| Crystal | Symmetry | Theory | Result |
|---|---|---|---|
| InSnSe3 | P-1, no. 2 | r2SCAN+rVV10 | plasma frequency 2.32 eV; rms electron group velocity at EF 4.86 ×10⁵ m/s; interconnect figure of merit ρλ 46.7 ×10⁻¹⁶ Ω m²; minimum plasma energy ħω_p 1.36 eV; ħω_p (max) 3.48 eV; resistivity–mean free path product along the best axis 21.6 ×10⁻¹⁶ Ω m² |
| Fe2AlSi | Pm-3m, no. 221 | r²SCAN | plasma frequency 4.86 eV; rms electron group velocity at EF 3.90 ×10⁵ m/s; interconnect figure of merit ρλ 9.16 ×10⁻¹⁶ Ω m²; current spin polarisation P -8 % |
| Ru4Ga3Sn | P4/mmm | r²SCAN | plasma frequency 6.28 eV; rms electron group velocity at EF 5.14 ×10⁵ m/s; interconnect figure of merit ρλ 7.93 ×10⁻¹⁶ Ω m²; minimum plasma energy ħω_p 5.73 eV; ħω_p (max) 6.53 eV; resistivity–mean free path product along the best axis 7.54 ×10⁻¹⁶ Ω m² |
| SrCaAu2Zn2 | P-3m1, no. 164 | r²SCAN | plasma frequency 5.39 eV; rms electron group velocity at EF 7.03 ×10⁵ m/s; interconnect figure of merit ρλ 13.2 ×10⁻¹⁶ Ω m²; minimum plasma energy ħω_p 3.08 eV; ħω_p (max) 6.24 eV; resistivity–mean free path product along the best axis 10.2 ×10⁻¹⁶ Ω m² |
| YMnFe | Imma, no. 74 | r²SCAN | plasma frequency 1.96 eV; rms electron group velocity at EF 1.51 ×10⁵ m/s; interconnect figure of merit ρλ 21.3 ×10⁻¹⁶ Ω m²; minimum plasma energy ħω_p 1.61 eV; ħω_p (max) 2.15 eV; resistivity–mean free path product along the best axis 17.3 ×10⁻¹⁶ Ω m² |
| LaTiTe3 | C2/m, no. 12 | r2SCAN+rVV10 | plasma frequency 0.98 eV; rms electron group velocity at EF 2.19 ×10⁵ m/s; interconnect figure of merit ρλ 122 ×10⁻¹⁶ Ω m²; minimum plasma energy ħω_p 0.60 eV; ħω_p (max) 1.33 eV; resistivity–mean free path product along the best axis 70.9 ×10⁻¹⁶ Ω m² |
| Ba6Ga2NF | Fm-3m, no. 225 | r2SCAN+rVV10 | plasma frequency 2.28 eV; rms electron group velocity at EF 3.31 ×10⁵ m/s; interconnect figure of merit ρλ 33.5 ×10⁻¹⁶ Ω m²; current spin polarisation P -67 % |
| TaMn12 | Fmm2, no. 42 | r²SCAN | plasma frequency 1.71 eV; rms electron group velocity at EF 1.52 ×10⁵ m/s; interconnect figure of merit ρλ 28.1 ×10⁻¹⁶ Ω m²; minimum plasma energy ħω_p 1.12 eV; ħω_p (max) 2.09 eV; resistivity–mean free path product along the best axis 18.8 ×10⁻¹⁶ Ω m² |